Simulation summary

Q: What does r2SCAN+rVV10//rev-vdW-DF2 give for N2* → 2 N* on NH-precovered Ir(211) (9.1 NH/nm²) (periodic surface cell of 1.09 square nanometres) (remark: not checked against measurements; the layer rearranges into a higher form than its reference, and a lower one may exist)?
A: The reaction energy with each species adsorbed separately is 1.53 eV.

Task: estimate the r2SCAN+rVV10//rev-vdW-DF2 result for the reaction Ru(PF3)5* → Ru(PF3)4* + PF3* on Ru(0001) precovered with 7.5 H per nm² (1.59 nm² cell) (remark: the same calculation in rev-vdW-DF2 missed its lab check on clean surfaces' barriers; the barrier may be too high, as the path starts above the reactants' lowest state; no saddle was found on the path; the clean surface's value is doubtful).
Answer: coverage-induced shift of the proposed path's energy maximum (vs. clean surface, gas-phase reference) 0.74 eV

Task: estimate the HSE06 on r2SCAN geometries result for a Zn atom (bonded to 4 O; 2.50 Å from the defect) at interstitial H (charge -1; as a hydroxyl; nearest metals Zn at 2.4 Å, Zn at 2.5 Å, Zn at 2.5 Å, Zn at 2.5 Å and In at 3.1 Å) in amorphous In-Zn mixed oxide with a molar In-to-Zn ratio of 1:2 (remark: such values missed their lab check; a learned potential made the glass; it may ionize in a larger cell; metals trap two of the electrons, and in HSE06 such forms are almost never as stable as charge +1; includes a lasting rearrangement of the glass).
Answer: QCC C_Q for Zn-67 21.2 MHz

Q: What does LAK on r2SCAN geometries give for an O atom (bonded to 1 In and 3 Zn; 2.17 Å from the defect) at an O vacancy holding two H (charge +2; as one H on metal and a hydroxyl; the missing O was bonded to 1 In and 3 Zn; nearest metals In at 1.9 Å, Zn at 2.2 Å, Zn at 2.2 Å, Zn at 2.3 Å and In at 3.3 Å) in amorphous In-Zn mixed oxide with a molar In-to-Zn ratio of 1:3 (remark: such values missed their lab check; a learned potential made the glass)?
A: The nuclear quadrupole coupling constant C_Q of ¹⁷O is -1.93 MHz.

Q: What does r2SCAN on HSE06 geometries give for a complex of a C-on-O substitution and an Y-on-Zr substitution in hafnium zirconate (HfZrO4) (Pc) (polar orthorhombic phase, Hf and Zr in alternate (001) planes, charge +2, spin 1/2, on the O site with 2 Hf and 2 Zr at a mean 2.19 Å, about C1 symmetry, nucleus: O with 1 C at 1.39 Å, 2 Zr at 2.19 to 2.36 Å and 1 Hf at 2.27 Å, 1.39 Å from the atom with the most spin) (remark: in a test radical the isotropic part was over 25% off the all-electron value)?
A: The isotropic ¹⁷O hyperfine constant A_iso is -18.2 MHz and the axial component of the ¹⁷O hyperfine tensor, (A∥ − A_iso)/2 is -13.1 MHz.

Task: estimate the GGA-PBEsol result for Sc solute substituting for Pd at the edge dislocation with Burgers vector 1/2⟨110⟩ in palladium (Pd) (Fm-3m) (Burgers vector b = 1/2⟨110⟩, ξ = ⟨112⟩, glide on (111), linear defect density of 1 per 9.5 Å).
Answer: nearest-neighbor distance of Sc at the dislocation core 2.65 Å, Löwdin atomic charge of Sc at the dislocation core 0.44 e, distance of the lowest-energy site from the dislocation core centre 1.4 Å and excess Voronoi volume of the lowest-energy site, evaluated in the undecorated dislocation core 5.4 %

Task: estimate the r2SCAN on HSE06 geometries result for a Ga-on-Zr substitution in monoclinic zirconium oxide (charge +1, spin 1, about C1 symmetry, nucleus: Zr with 7 O at 2.06 to 2.27 Å, 3.72 Å from the atom with the most spin) (remark: a lower, rearranged state exists; the isotropic part lacks core polarization; in a test radical the isotropic part was over 25% off the all-electron value).
Answer: ⁹¹Zr anisotropic hyperfine coupling constant b (A∥ = a + 2b) -0.31 MHz

Q: What does DD-PBE0 on HSE06 geometries give for a Sc-on-La substitution in hexagonal lanthanum(III) oxide (charge -1, spin 1/2, about Cs symmetry, nucleus: La with 7 O at 2.39 to 2.84 Å, 3.75 Å from the atom with the most spin, mean of 2 alike) (remark: hardly checked against measurements for such a metal; the cell is far too small for this state; the orbital term is left out, and may be large; the isotropic part lacks core polarization)?
A: The isotropic part of the ¹³⁹La hyperfine tensor is 0.18 MHz and the ¹³⁹La dipolar hyperfine term A_dip (A∥ = A_iso + 2A_dip) is 6.31 MHz.

Q: What does RPBE//rev-vdW-DF2 give for the reaction Al(C2H5)3* → Al(C2H5)2* + C2H5* on Al-terminated RuAl(100) precovered with 2.5 acac per nm² (1.61 nm² cell, acac: acetylacetonate) (remark: the clean surface's cell may differ in width)?
A: The ΔE_TS relative to the clean surface (gas-phase reference for both) is 2.27 eV.

Task: estimate the r2SCAN+rVV10 on rev-vdW-DF2 geometries result for an ordered monolayer of the amine C6H7N (R-NH2 → RNH2*, R = phenyl) on rutile TiO2, clean (110) surface (remark: not checked against measurements; sensitive to the slab's thickness; a small difference, which magnifies errors).
Answer: incremental reaction energy per added molecule (2.61 → 3.49 nm⁻², negative if exothermic) -1.0 eV

Task: estimate the DD-PBE0 on HSE06 geometries result for the Si–vacancy pair in cubic diamond (carbon) (charge 0, spin 1, about D3d symmetry, nucleus: C with 4 C at 1.54 to 1.56 Å, 2.49 Å from the atom with the most spin, mean of 6 alike).
Answer: ¹³C isotropic hyperfine parameter a_iso 3.48 MHz, ¹³C anisotropic hyperfine parameter b (A∥ = a + 2b) 1.09 MHz and N↑ − N↓ in the atom's Voronoi cell 0.015 electrons

Q: What does rev-vdW-DF2 give for the band of the Hf-Cl stretch of Cl bonded to Hf (2 modes per cell) at the reacting site after the step O-HfCl3* + H2Se → O-HfCl2(SeH)* + HCl (earlier: HfCl4 binds at O-H and loses Cl as HCl) on α-cristobalite SiO2(101) with 4.9 single silanols per nm² (1.6 nm² cell) (remark: not checked against measurements; the product may have lower forms; less sure, as it couples to atoms that were held)?
A: The IR intensity per cell with the field normal to the surface is 26 km/mol.